Calculated properties

Nb₂Rh₂GaSb (niobium rhodium gallium antimonide) [I-42d], (101) facet, top layer half a layer of Rh, then NbSb, Rh and NbGa / r2SCAN / tensile surface stress averaged over directions 3.0 N/m
intermetallic TbCu₄Au [F-43m], (110) facet, top layer half a layer of Cu, then TbCu₂Au / r2SCAN / tensile surface stress averaged over directions 1.3 N/m
Co3S4 [Fd-3m], (100) surface, ending in half a plane of Co over 2 S / r2SCAN / tensile surface stress averaged over directions -0.4 N/m
intermetallic Sr₄Ca₅ [I4/mmm], (101) facet, top layer SrCa₂, then Sr₂Ca / r2SCAN / tensile surface stress averaged over directions 0.1 N/m
intermetallic Li₂Pt [P6/mmm], (10-10) facet, top layer Li, then Pt / r2SCAN / tensile surface stress averaged over directions 1.5 N/m
FeSi2 [Cmce], (110) surface, ending in Si over Si and Si / r2SCAN / tensile surface stress averaged over directions 1.1 N/m
Ba₂Sr₃Sb₄ (barium strontium antimonide) [P2₁/c], (010) facet, top layer Ba, then Sr / r²SCAN+rVV10 / tensile surface stress averaged over directions 0.0 N/m
AgPdS₂O₈ [C2/m], (100) facet, top layer O, then O and S / r2SCAN / tensile surface stress averaged over directions 1.0 N/m
ZnPdIr₂Mg₂Y₃ [Amm2], (010) facet, top layer Y, then Ir / r2SCAN / tensile surface stress averaged over directions 0.5 N/m
Ti3Se4 [C2/m], (20-1) surface, ending in Se over Se and Ti / r2SCAN / tensile surface stress averaged over directions 0.8 N/m
SnSe2 [R-3m], (10-17) surface, ending in Se over Sn / r²SCAN+rVV10 / tensile surface stress averaged over directions 0.4 N/m
Ba₂GeP₂ [P2₁/c], (11-1) facet, top layer P, then Ba / r²SCAN+rVV10 / tensile surface stress averaged over directions 0.5 N/m
Ru2Si [Pnma], (210) surface, ending in Ru over Si, Ru and Ru / r2SCAN / tensile surface stress averaged over directions 3.5 N/m
Bi₂In₂Te₅ (bismuth indium telluride) [P-3m1], (10-11) facet, top layer half a layer of Te, then Te and Te / r²SCAN+rVV10 / tensile surface stress averaged over directions 0.5 N/m
intermetallic La₆Mg₅Ga [Cmmm], (100) facet, top layer La₆Mg₅Ga, then La₆Mg₅Ga / r2SCAN / tensile surface stress averaged over directions 0.4 N/m
Zr₂NiP₂ (zirconium nickel phosphide) [P6₃/mmc], (10-14) facet, top layer P, then Zr / r2SCAN / tensile surface stress averaged over directions 1.7 N/m
paramontroseite VO2 [Pnma], (001) surface, ending in O over O and V / r2SCAN / tensile surface stress averaged over directions -1.6 N/m
MgHgSe2 [R3m], (11-20) surface, ending in MgHgSe2 over MgHgSe2 / r²SCAN+rVV10 / tensile surface stress averaged over directions 0.3 N/m
GdTl [P4/mmm], (100) surface, ending in half a plane of Gd over Tl / r2SCAN / tensile surface stress averaged over directions 0.1 N/m
intermetallic ScTi₂Cu₄ [I4/mmm], (101) facet, top layer half a layer of Sc, then Cu / r2SCAN / tensile surface stress averaged over directions 1.6 N/m
Ba₂IrO₄ (barium iridium oxide) [I4₁/acd], (001) facet, top layer O, then Ba / r2SCAN / tensile surface stress averaged over directions 1.9 N/m
Y₆C₂PSe₃ [C2/m], (20-1) facet, top layer half a layer of Se, then 2 Y / r2SCAN / tensile surface stress averaged over directions 0.4 N/m
Sr₂C₃ (strontium carbide) [Fdd2], (100) facet, top layer SrC, then C / r2SCAN / tensile surface stress averaged over directions 0.8 N/m
intermetallic Pr₅Ni₆In₁₁ [Cmmm], (100) facet, top layer 3 In, then In / r2SCAN / tensile surface stress averaged over directions 1.4 N/m